formula; case; theory; remark; result
gas-phase reaction SiCl3(NHEt) → SiHCl3 + HN=CHMe; -; ωB97M-V//PBE0-D3(BJ); not checked against measurements; "enthalpy of reaction at 298 K 165.6 kJ mol⁻¹; ΔG (298 K, 1 bar) 119 kJ mol⁻¹; ΔG (500 K, 1 bar) 85 kJ mol⁻¹; ΔG (700 K, 1 bar) 52 kJ mol⁻¹"
amorphous In-Ga oxide (In:Ga = 1:1); "O atom (neighbours Ga at 1.86 Å (which has 4 O), Ga at 1.93 Å (4 O), In at 2.15 Å (5 O); 2.95 Å from the defect) at an O vacancy holding one H (charge 0; as H on metal; the missing O was bonded to 1 In and 2 Ga; nearest metals In at 1.6 Å, Ga at 2.0 Å, Ga at 2.7 Å, Ga at 3.5 Å and In at 3.7 Å)"; LAK on r²SCAN geometries; "a learned potential made the glass; this form is never the stable one in HSE06"; "s-orbital spin population in the atom's PAW sphere 0.005 electrons; spin-up minus spin-down p occupancy of the atom's PAW sphere 0.059 electrons"